According to N12-SX, the (010) face of calcium peroxide (CaO2) [Pna21, #33] (slab thickness = 3.6 Å) has a calculated bandgap energy of 4.84 eV.
According to DFT (PBEsol), AlKS2 [C2/c, #15] has a calculated bandgap energy of 3.39 eV.
At the HISS+SOC level, Co2MoRh3RuTa [Pm, #6] shows a calculated bandgap energy of 0.00 eV.
According to HSEsol, CsLaTe2 [R-3m, #166] has a calculated bandgap energy of 2.19 eV.
At the HSE12s level, Ga3Ta5 [I4/mcm, #140] shows a calculated bandgap energy of 0.00 eV.
According to HSE06 hybrid DFT, the (010) surface of Fr2Na3Br5 [C2/m] (9.3 Å film) has a calculated bandgap energy of 4.77 eV.
According to HSE06 hybrid DFT, a (100) thin film of Al2Au2Zr (~8 Å thick, outermost Al replaced by In) has a calculated bandgap energy of 0.00 eV.
According to DFT-LDA, a (001) thin film of RhSb (~10 Å thick, outermost Sb replaced by As) has a calculated bandgap energy of 0.00 eV.
According to GW (G0W0 from PBEsol), RbSbTe2 [R3m, #160] has a calculated bandgap energy of 1.06 eV.
At the HISS+SOC level, the (101) surface of Pt4Ag [I4/m] (9.9 Å film) shows a calculated bandgap energy of 0.00 eV.
At the DFT-LDA level, an Au3Ca2Y(010) slab [Cmmm, #65] (slab thickness = 22.8 Å) shows a calculated bandgap energy of 0.00 eV.
According to r2SCAN+D3(BJ), Ca2CdO3 [Immm, #71] has a calculated bandgap energy of 2.79 eV.
At the DFT (PBEsol) level, a MgZn2-type Ni2U(10-10) slab (slab thickness = 12.6 Å) shows a calculated bandgap energy of 0.00 eV. When bulk Ni2U (hexagonal Laves, P63/mmc) is measured, the band gap is 0 eV (a metal, no gap).
At the HSE06 hybrid DFT level, the (100) face of strontium trisulfide (SrS3) [Aea2, #41] (slab thickness = 13.5 Å) shows a calculated bandgap energy of 2.19 eV.
At the HSE06 hybrid DFT level, a Ga3Ir2Pd(110) slab [P4/mmm, #123] (slab thickness = 4.1 Å) shows a calculated bandgap energy of 0.00 eV.
According to r2SCAN meta-GGA, Zn2CdHgAs8 [C222] has a calculated bandgap energy of 0.27 eV.